Calculations on the etch step (*Si)2(*SiH)Si(NH2) + H2O(g) → (*Si)2(*SiH)Si(OH) + NH3(g) (H2O replacing NH2) on Si(100)-(2×1) saturated with coadsorbed NH₂ and H (one of each per dimer, NH₂ in a same-side arrangement along the row) (cell area 1.18 nm²) with transition-state theory on HSE06-D3(BJ)//r²SCAN+rVV10 with a ωB97M-V cluster correction (remark: r2SCAN+rVV10 missed its lab check on barriers) yield a log10 of the forward rate per vacant site (s⁻¹) from the gas at a reactant partial pressure of 1 Torr and 25 °C of -6.5, a log10 of the forward rate per vacant site (s⁻¹) from the gas at a reactant partial pressure of 1 Torr and 250 °C of -3.2, a log10 of the forward rate per vacant site (s⁻¹) from the gas at a reactant partial pressure of 1 Torr and 600 °C of -1.4, a log₁₀ of the surface reaction rate constant k (s⁻¹) from the adsorbed state at 25 °C of -3.8, a log₁₀ of the surface reaction rate constant k (s⁻¹) from the adsorbed state at 250 °C of 2.6 and a log₁₀ of the surface reaction rate constant k (s⁻¹) from the adsorbed state at 600 °C of 5.9.